F-covered amorphous SiO2 (4.1 F atoms/nm²), ligand transfer F* + BCl3 → Cl* + BFCl2, which hands Cl to a top Si atom (originally bonded to 3 O and 1 F), 1.45 nm^2 surface supercell | rev-vdW-DF2//r²SCAN+rVV10 (remark: r2SCAN+rVV10 missed its lab check on barriers; one patch of a glass that a learned potential made) | activation barrier relative to the adsorbed state 1.54 eV | E_TS − E_separated reactants 1.16 eV | reverse reaction barrier with the products still adsorbed 1.34 eV | overall barrier including desorption (largest rise from any state to a later one) 1.54 eV